| compound | space group | case | functional | nuclear quadrupole coupling constant (NQCC) of gallium-69 [MHz] | net unpaired spin inside the atomic Voronoi polyhedron [electrons] |
|---|---|---|---|---|---|
| wurtzite GaN | P6₃mc, no. 186 | defect pair of a calcium atom occupying a gallium lattice site and a nitrogen vacancy defect, charge +1, spin 1/2, about Cs symmetry, nucleus: Ga with 3 N at 1.88 to 1.89 Å, 3.61 Å from the atom with the most spin | PBEsol on HSE06 geometries | 86.1 | 0.117 |